First-principles data

BaPt3P (space group P4mm) was studied in PET-MAD-S 1.6 (machine-learned potential), where its lowest optical phonon at the zone centre (negative if imaginary) equals 69.49 cm⁻¹.

SbBiTeSe<sub>2</sub> (space group No. 8) was studied in r2SCAN+D3(BJ), where its density equals 6.754 g/cm³, its mean distance to the nearest neighbour equals 2.807 Å, its lattice constant a equals 14.86 Å, its lattice constant b equals 4.140 Å, its lattice constant c equals 9.889 Å and its β of the conventional cell equals 94.92 °.